First-principles data

Calculations on the reaction Ru(acac)3* → Ru(CH3C(O)CHC(CH2)O)(acac)2* + H* on Ru(10-15) predosed with 10.6 B per nm² (1.69 nm² cell, acac: acetylacetonate) with RPBE//rev-vdW-DF2 (remark: the surface itself rearranges; the program warned about an electronic state; the search may have missed a lower arrangement of the layer) yield an E_TS − E_IS, with the adsorbed reactant as initial state of 0.39 eV.